DFT results

| crystal | symmetry | theory | result |
|---|---|---|---|
| ScZr$_2$Ru$_2$Cu | P-3m1 | DFT (PBE) | formation energy -0.51 eV per atom |
| ilmenite NaSbO3 | R-3 | DFT (r2SCAN) | CBM effective mass 0.42 m_0 |